Calculated properties

At the DFT (PBEsol) level, a neutral Ti monovacancy (site 2 of 3) in Ti5O (No. 15) (36-atom simulation cell) shows a DOS within ~0.4 eV of EF of 0.915 states/eV per atom.